We ran LDA on MgCd2HgS4 in I-42m and found that its conduction-band effective mass is 0.12 mₑ.

We ran PBEsol on SnMgCl6 in R-3 and found that its conduction-band effective mass is 0.64 mₑ.

We ran PBEsol on NaB6C in Amm2 (+3% biaxial strain in the (001) plane) and found that its conduction-band effective mass is 0.35 mₑ.

We ran r2SCAN on Zn6Cd2SeSTe6 in Cm and found that its conduction-band effective mass is 0.13 mₑ.

When C5H4N2O2 in P21/m (at 2 GPa) is calculated with r²SCAN+D3(BJ) (remark: doubtful), the conduction-band effective mass is 2.82 mₑ.

When Au2Al2S3Te in C2 is calculated with r2SCAN (remark: doubtful: two programs disagree under PBEsol), the conduction-band effective mass is 0.31 mₑ.

We ran HSE06+D3 on C5H8Te3 in C2/c (at 6 GPa) and found that its conduction-band effective mass is 0.32 mₑ.

When ordered Ga0.5Al0.5P in Cm is calculated with LAK (remark: doubtful), the conduction-band effective mass is 0.35 mₑ.

We ran BEEF-vdW on Zn2Pb4Se5Te in P3m1 and found that its conduction-band effective mass is 0.70 mₑ.

We ran HISS on C2H8NO2P in P21/c and found that its conduction-band effective mass is 0.87 mₑ.

We ran PBEsol on KCsTeSe in P3m1 (+2.4% axial strain in the [11-20] direction) and found that its conduction-band effective mass is 0.28 mₑ.

We ran HSE06+D3(BJ) on C2H8N4O3 in P21/c (at 0.5 GPa) and found that its conduction-band effective mass is 3.05 mₑ.